A-type lanthanum oxide, La-site Mn (Mn_La), charge -1, spin 5/2, about C3v symmetry, nucleus: La with 7 O at 2.39 to 2.73 Å, 5.83 Å from the atom with the most spin, mean of 3 alike by DFT-HSE06 (remark: hardly checked against measurements for such a metal; the isotropic part lacks core polarization) → principal ¹³⁹La hyperfine value (smallest in size) 0.23 MHz, principal ¹³⁹La hyperfine value (middle in size) 0.25 MHz, principal ¹³⁹La hyperfine value (largest in size) 0.57 MHz